First-principles data

| Compound | System | Functional | Calculated minimum direct band gap [eV] |
|---|---|---|---|
| reidite (zirconium(IV) silicate) | (001) facet, film 5.3 angstroms in thickness | HSE06@PBE | 6.138 |